r2SCAN+rVV10 gives a wurtzite-phase Al0.67Sc0.33N (0001) layer between two grounded Ti-terminated TiN (111) contacts (8 cation planes thick, ordered alloy with zigzag chains of the rarer cation, rock-salt TiN strained to fit the film, abrupt single-domain model, polarized from bottom to top, with one N vacancy in the layer of cation plane 4 from the bottom, one per 55 Å², neutral cell, planes counted from the interface that the polarization points away from) (remark: not checked against measurements; the electrode is strained by up to 5.6%) a change in band position relative to the Fermi level in cation plane 7 on introducing the defect of -0.25 eV and a change in band position relative to the Fermi level in cation plane 8 on introducing the defect of -0.12 eV.